Calculated properties

Pb3SnMgTe5 in #160 by PBEsol → orientationally averaged effective hole mass (harmonic average) 0.116 mₑ
C26H12S8 in #2, P = 2 GPa by rVV10 (remark: doubtful) → orientationally averaged effective hole mass (harmonic average) 0.827 mₑ